First-principles data

With PBEsol on HSE06 geometries, we obtain for a silver substitutional on silicon in 4H-silicon carbide (4H polytype, charge -2, spin 1/2, on the hexagonal site of Si, about C1 symmetry, nucleus: Si with 4 C at 1.81 to 1.90 Å, 1.81 Å from the atom with the most spin, mean of 2 alike) (remark: the isotropic part lacks core polarization) an isotropic HFCC of ²⁹Si of 11.1 MHz and a b(²⁹Si) (A∥ = a + 2b) of 0.15 MHz.